Calculated properties

| compound | symmetry | case | functional | remark | result |
|---|---|---|---|---|---|
| Au(110) substrate with a pseudomorphic Ag coating | - | 3 monolayers | r2SCAN+rVV10 | - | WF 4.20 eV; shortest distance between the first layer and substrate Au atoms 2.88 Å; Bader charge per atom in the first layer 0.16 e; absolute Hirshfeld spin moment per atom of the top layer 0.00 Bohr magnetons; first moment of the top layer's d-projected DOS relative to EF -4.28 eV |
| the reaction SiClI3* → SiI3* + Cl* on Si-terminated C49-TiSi2(021) (axes a < c < b) | - | - | r2SCAN+rVV10//rev-vdW-DF2 | the same calculation in rev-vdW-DF2 missed its lab check; the path may rise further; only an estimate, as no saddle converged; further bonds break past the saddle | activation barrier relative to the adsorbed reactant 0.25 eV; transition-state energy referenced to the vapour-phase reactant -0.34 eV |
| Ag(111) with 3.5 Cl per nm² on its terrace | - | etch step *AgCl + *Cl → AgCl2(g) (the Ag is an adatom, and takes Cl from the terrace), 1.15 nm² cell | rev-vdW-DF2//r2SCAN+rVV10 | not checked against measurements; its electronic state is in doubt; the open-shell product is less sure; the product is barely a minimum | desorption energy of the volatile product 2.94 eV |
| non-crystalline InGaZnO4 formed by cooling at 270 kelvin per picosecond | - | O atom (bonded to 1 Ga and 2 Zn; to 1 In, 1 Ga and 2 Zn without the defect; 2.60 Å from the defect) at an O vacancy holding one H (charge +1; as H on metal; the missing O was bonded to 1 In, 1 Ga and 2 Zn; nearest metals Ga at 1.9 Å, Zn at 2.4 Å, Zn at 2.5 Å, In at 2.8 Å and Ga at 3.3 Å) | LAK on r2SCAN geometries | such values missed their lab check; a learned potential made the glass | ¹⁷O quadrupole coupling C_Q (eQV_zz/h) 2.42 MHz |
| single Re adatom on a free-standing pristine 1T-TiS2 monolayer | - | - | rev-vdW-DF2 on r2SCAN+rVV10 geometries | not checked against measurements | through-sheet diffusion barrier from the deepest site 1.69 eV |
| wurtzite GaN | P63mc | Fe on Ga's site next to a vacancy of Ga, charge -3, spin 5/2, about C1 symmetry, nucleus: Ga with 4 N at 1.92 to 1.96 Å, 3.2 Å from the atom with the most spin, the higher in isotropic coupling's size of 2 such | PBEsol on HSE06 geometries | - | ⁶⁹Ga quadrupolar coupling constant CQ -8.44 MHz; spin density integrated over the atom's Voronoi cell 0.014 electrons |
| clean (100) surface of TiN | - | reaction [C6H6N]* + MoO2Br2 → Br* + [C6H6N]MoO2Br at a full inhibitor layer of aniline (bound by aniline → C6H6N* + ½ H2; 4.5 per nm²), 1.78 nm² cell, gas at 10 Pa | transition-state theory on rev-vdW-DF2//r2SCAN+rVV10 | not checked against measurements; from a constrained structure, not a true saddle; in the adsorbed product the ligand only bridges to the surface; its electronic state is in doubt; other bonds change too; the top may be a constrained point on the way into the layer; with estimated vibrations | log10 of the net rate per site in s⁻¹ at 250 °C, ignoring competing reactions -20.8; log10 of the net rate per site in s⁻¹ at 400 °C, ignoring competing reactions -16.5; log10 of the net rate per site in s⁻¹ at 550 °C, ignoring competing reactions -13.8 |
| SiCl3F on Ru/Si-terminated RuSi(110) (CsCl prototype) | - | - | rev-vdW-DF2 | - | ΔZPE_ads 0.02 eV; sum of net atomic Bader charges over the adsorbate -0.04 e; work function shift on adsorption at 1 adsorbate per 0.97 nm² -0.14 eV; highest harmonic vibrational frequency of the adsorbate 901 cm^-1 |